DFT results

Task: estimate the LDA result for Hf3Se5Te [R3] (remark: doubtful: it includes the strain energy of another functional's geometry).
Answer: formation enthalpy -1.23 eV atom⁻¹

Q: What does PBEsol give for trigonal Al3InN3Sb [No. 156]?
A: The formation enthalpy is -0.50 eV atom⁻¹.

Task: estimate the r²SCAN result for cubic Ir2ZnTe4 [No. 227].
Answer: formation enthalpy -0.35 eV atom⁻¹

Q: What does HSE06 give for monoclinic TiHfSi4C6 [No. 8]?
A: The formation enthalpy is -0.15 eV atom⁻¹.

Task: estimate the PBEsol result for orthorhombic PtLaCa [No. 63].
Answer: formation enthalpy -0.73 eV atom⁻¹

Task: estimate the LDA result for rhombohedral Pb2Si3Ge5 [No. 160].
Answer: formation enthalpy 0.17 eV atom⁻¹

Q: What does vdW-DF2 give for tetragonal InIr3V2 [No. 123]?
A: The formation enthalpy is -0.33 eV atom⁻¹.

Q: What does HSE06 give for MgAg2SnTe4 [I-42m] (remark: doubtful: it includes the strain energy of another functional's geometry)?
A: The formation enthalpy is -0.43 eV atom⁻¹.

Q: What does r²SCAN give for tetragonal Ru2YMg2 [No. 139]?
A: The formation enthalpy is 0.04 eV atom⁻¹.

Q: What does LDA give for orthorhombic bismuth trifluoride (BiF3) [No. 63] (remark: doubtful: it includes the strain energy of another functional's geometry)?
A: The formation enthalpy is -2.67 eV atom⁻¹.
As measured, BiF3 (phase not stated) has a formation enthalpy of -910.8 kJ/mol, or -2.36 eV/atom (298 K).

Q: What does PBEsol give for orthorhombic Ru3CoMo4W2 [No. 38]?
A: The formation enthalpy is 0.16 eV atom⁻¹.

Task: estimate the PET-OMat-S (machine-learned potential) result for rhombohedral In4Au2Ni [No. 166].
Answer: formation enthalpy -0.18 eV atom⁻¹

Q: What does PET-OMAD-S (machine-learned potential) give for W2TiAl [P42/mmc]?
A: The formation enthalpy is -0.13 eV atom⁻¹.

Task: estimate the HSE06 result for tetragonal cadmium germanium nitride (CdGeN2) [No. 122].
Answer: formation enthalpy 0.01 eV atom⁻¹

Task: estimate the LDA result for PtCd2 [Fm-3m].
Answer: formation enthalpy -0.13 eV atom⁻¹

Task: estimate the revTPSS result for trigonal Al10MoNb [No. 149].
Answer: formation enthalpy -0.23 eV atom⁻¹

Q: What does PBEsol give for rhombohedral IrRu3GeSi3 [No. 146]?
A: The formation enthalpy is -0.57 eV atom⁻¹.

Task: estimate the PBEsol result for Y3RuNi2 [P4/mmm].
Answer: formation enthalpy -0.35 eV atom⁻¹

Q: What does PBEsol give for orthorhombic AlIn4N3Sb2 [No. 44]?
A: The formation enthalpy is -0.02 eV atom⁻¹.

Task: estimate the PBEsol result for monoclinic BiAg3Te4 [No. 12].
Answer: formation enthalpy -0.06 eV atom⁻¹

Q: What does PBEsol give for trigonal WMoKCs3O8 [No. 156]?
A: The formation enthalpy is -2.20 eV atom⁻¹.

Task: estimate the HSE06 result for tetragonal SnAu4Sb [No. 99] (remark: doubtful: it relaxed to a cell whose proportions differ from the given one's by over 8%).
Answer: formation enthalpy -0.02 eV atom⁻¹

Q: What does LDA give for orthorhombic Ti2MgO4 [No. 63] (remark: doubtful: it includes the strain energy of another functional's geometry)?
A: The formation enthalpy is -3.25 eV atom⁻¹.

Q: What does TM give for SrHfP2O8 [P-3m1]?
A: The formation enthalpy is -2.90 eV atom⁻¹.